Relaxed structures from a DFT study of these cases:
- tricarbonyl(trimethylenemethane)ruthenium adsorbed on a full inhibitor layer of p-toluidine (bound by toluidine → C7H8N* + ½ H2; 4.0 per nm²) on bare Cu(111)
- the reaction Ru(tmm)(CO)3 → Ru(tmm)(CO)2* + CO* (Ru(tmm)(CO)3 = tricarbonyl(trimethylenemethane)ruthenium) at a full inhibitor layer of p-toluidine (bound by toluidine → C7H8N* + ½ H2; 4.0 per nm²) on bare Cu(111)
- the reaction Ru(tmm)(CO)3 → Ru(CO)3* + tmm* (Ru(tmm)(CO)3 = tricarbonyl(trimethylenemethane)ruthenium) at a full inhibitor layer of p-toluidine (bound by toluidine → C7H8N* + ½ H2; 4.0 per nm²) on bare Cu(111)
- tricarbonyl(trimethylenemethane)ruthenium adsorbed on a full inhibitor layer of p-toluidine (bound by toluidine → C7H8N* + ½ H2; 4.0 per nm²), less one molecule per cell, on bare Cu(111)
- the reaction Ru(tmm)(CO)3 → Ru(tmm)(CO)2* + CO* (Ru(tmm)(CO)3 = tricarbonyl(trimethylenemethane)ruthenium) at a full inhibitor layer of p-toluidine (bound by toluidine → C7H8N* + ½ H2; 4.0 per nm²), less one molecule per cell, on bare Cu(111)
- the reaction Ru(tmm)(CO)3 → Ru(CO)3* + tmm* (Ru(tmm)(CO)3 = tricarbonyl(trimethylenemethane)ruthenium) at a full inhibitor layer of p-toluidine (bound by toluidine → C7H8N* + ½ H2; 4.0 per nm²), less one molecule per cell, on bare Cu(111)

They can include metastable forms and reference structures, such as a clean host or a free molecule. Learned potentials proposed many of the starting structures, and made any amorphous part.

A slab (C35Cu108H40N5), relaxed in r2SCAN+rVV10 with the first 54 atoms held:
188
Lattice="13.0813 0 0 -6.5407 11.3288 0 0 0 27.5" pbc="T T F"
Cu 2.907 0 6
Cu 7.267 0 6
Cu 11.628 0 6
Cu 0.727 1.259 6
Cu 5.087 1.259 6
Cu 9.448 1.259 6
Cu -1.454 2.518 6
Cu 2.907 2.518 6
Cu 7.267 2.518 6
Cu 0.727 3.776 6
Cu 5.087 3.776 6
Cu 9.448 3.776 6
Cu -1.454 5.035 6
Cu 2.907 5.035 6
Cu 7.267 5.035 6
Cu -3.634 6.294 6
Cu 0.727 6.294 6
Cu 5.087 6.294 6
Cu -1.454 7.553 6
Cu 2.907 7.553 6
Cu 7.267 7.553 6
Cu -3.634 8.811 6
Cu 0.727 8.811 6
Cu 5.087 8.811 6
Cu -5.814 10.07 6
Cu -1.453 10.07 6
Cu 2.907 10.07 6
Cu 1.454 0 8.055
Cu 5.814 0 8.055
Cu 10.174 0 8.055
Cu -0.727 1.259 8.055
Cu 3.634 1.259 8.055
Cu 7.994 1.259 8.055
Cu 1.454 2.518 8.055
Cu 5.814 2.518 8.055
Cu 10.174 2.518 8.055
Cu -0.727 3.776 8.055
Cu 3.634 3.776 8.055
Cu 7.994 3.776 8.055
Cu -2.907 5.035 8.055
Cu 1.454 5.035 8.055
Cu 5.814 5.035 8.055
Cu -0.727 6.294 8.055
Cu 3.634 6.294 8.055
Cu 7.994 6.294 8.055
Cu -2.907 7.553 8.055
Cu 1.454 7.553 8.055
Cu 5.814 7.553 8.055
Cu -5.087 8.811 8.055
Cu -0.727 8.811 8.055
Cu 3.634 8.811 8.055
Cu -2.907 10.07 8.055
Cu 1.454 10.07 8.055
Cu 5.814 10.07 8.055
Cu 8.67 0.002 10.1
Cu 2.182 1.238 10.082
Cu 6.53 1.229 10.078
Cu 10.91 1.225 10.114
Cu -0.006 2.506 10.088
Cu 4.358 2.539 10.109
Cu 8.72 2.513 10.064
Cu 2.165 3.756 10.087
Cu 6.524 3.771 10.114
Cu 10.897 3.753 10.075
Cu 0.003 5.035 10.118
Cu 4.359 5.016 10.097
Cu -2.209 6.26 10.091
Cu 2.168 6.272 10.104
Cu 6.541 6.259 10.067
Cu -4.35 7.539 10.098
Cu -0.002 7.532 10.102
Cu 4.364 7.59 10.093
Cu 2.146 8.784 10.089
Cu 6.516 8.825 10.085
Cu -4.349 10.025 10.117
Cu 4.353 10.073 10.103
Cu -2.168 11.296 10.095
Cu 6.523 11.326 10.11
Cu 8.689 5.037 10.17
Cu -2.186 8.822 10.159
Cu 0.001 10.023 10.193
Cu 5.051 1.309 12.032
Cu 7.299 2.474 12.045
Cu 5.051 6.342 12.034
Cu -1.479 7.484 12.042
Cu 7.179 7.551 11.998
Cu 2.801 10.068 12.015
Cu 9.442 1.237 12.092
Cu 0.743 1.259 12.123
Cu 2.893 2.495 12.137
Cu 11.631 2.495 12.13
Cu 0.726 3.727 12.132
Cu 9.469 3.736 12.104
Cu -1.465 4.968 12.115
Cu 2.91 4.985 12.1
Cu 2.948 7.523 12.075
Cu -5.776 10.083 12.083
Cu -3.631 11.312 12.102
Cu 11.622 0.024 12.244
Cu 7.224 5.022 12.247
Cu 0.712 6.19 12.222
Cu 9.439 6.231 12.236
Cu 7.227 0.004 12.27
Cu 5.079 3.741 12.281
Cu 0.743 8.682 12.29
Cu -3.654 8.768 12.285
Cu 5.079 8.863 12.274
Cu -1.447 9.998 12.286
N 0.69 7.361 13.846
N -3.983 7.467 13.787
N 4.898 10.146 13.849
N -0.626 11.147 13.813
H 5.129 0.468 13.926
N 6.1 4.531 13.852
H 8.123 2.728 13.985
H 8.12 7.274 14.011
H 3.228 8.202 14.006
H 7.48 9.453 14.079
H 5.466 5.262 14.17
H -0.244 7.282 14.246
H 3.938 10.276 14.161
H 1.613 9.873 14.53
H -1.877 8.889 14.613
C 2.921 7.549 14.827
C 1.607 7.08 14.869
C 7.713 3.038 14.952
C 6.653 3.944 15.002
C -3.277 7.308 15
C 7.068 9.953 14.958
C 5.722 10.321 14.972
C -0.142 10.952 15.117
C -2.18 8.114 15.313
C 1.051 10.267 15.371
H 8.544 5.714 15.713
H 4.813 7.763 15.806
C 9.38 6.366 15.945
C 3.815 7.337 15.87
H 4.767 0.677 16.047
H 9.159 1.88 16.011
H 0.235 5.905 16.04
C 1.232 6.329 15.995
H -4.157 9.826 16.009
C 8.323 2.565 16.103
C -5.195 10.139 16.062
C 5.688 0.126 16.217
C 5.217 10.867 16.161
H 4.171 11.159 16.207
C 6.188 4.313 16.274
H 5.349 4.996 16.344
C -1.538 7.987 16.537
C 1.494 10.065 16.668
H -0.694 8.629 16.759
H 2.406 9.497 16.83
C 2.117 6.141 17.043
C 3.418 6.658 17.02
C -3.057 6.255 17.168
C -5.694 10.684 17.243
C 6.035 11.036 17.268
C 7.895 2.971 17.365
C 6.805 3.842 17.422
C -1.966 7.064 17.49
C -0.395 11.255 17.51
C 0.779 10.546 17.766
H 9.671 5.514 17.879
H 1.79 5.574 17.91
H 5.348 6.806 17.964
H 12.152 0.129 18.175
C 4.322 6.532 18.211
H 5.569 0.326 18.34
H 9.497 1.969 18.387
H 6.437 4.171 18.389
H -3.927 10.239 18.378
C -4.803 10.887 18.433
H 2.097 0.591 18.487
C 8.564 2.486 18.616
H 4.323 5.514 18.608
H -0.196 7.057 18.706
C -1.279 6.973 18.821
H 3.992 7.191 19.021
H 7.924 1.787 19.162
C 1.254 10.269 19.162
H 8.79 3.313 19.294
H -1.501 6.03 19.323
H 2.287 10.595 19.306
H 1.225 9.196 19.38
H -5.327 10.678 19.368
H -1.593 7.784 19.485
H 0.634 10.775 19.904
